DFT results

At the GLLB-SC level, rhombohedral MgSnO3 (#155) (-1.2% [11-20] uniaxial strain) shows a computed smallest direct gap of 4.826 eV.